crystal & system & theory & remark & result \\
\hline
initially bare Al(100), then modified (added F: 0.8 per nm²) & recoil ejection of AlF from the surface, kick along the outward normal to the group AlF as a whole with ligands that it shared with its neighbours, which has 8 Al-Al and 1 F-Al bonds to the surface and whose Al lies 1.16 Å below the highest atom, 1.27 nm² cell at 0 K, one trajectory after a recoil of 3.124 eV & r2SCAN molecular dynamics & - & restoring force on the AlF group at t = 161.05 fs 0.25 eV/Å \\
rearranged form of amorphous Al2O3 with F, then modified (O replaced by 2 F: 0.9 per nm²) & recoil ejection of AlF from the surface, kick along the outward normal to the group AlF as a whole with ligands that it shared with its neighbours, which has 3 Al-O, 1 Al-F and 1 F-Al bonds to the surface and whose Al lies 3.95 Å below the highest atom, 1.11 nm² cell at 0 K, one trajectory after a recoil of 27.5 eV & r2SCAN molecular dynamics & a learned potential made the glass & restoring force on the AlF group at t = 56.03 fs 1.50 eV/Å; restoring force on the AlF group at t = 69.13 fs 1.09 eV/Å; restoring force on the AlF group at t = 82.38 fs 0.89 eV/Å; restoring force on the AlF group at t = 97.37 fs 0.54 eV/Å; restoring force on the AlF group at t = 114.3 fs 0.29 eV/Å \\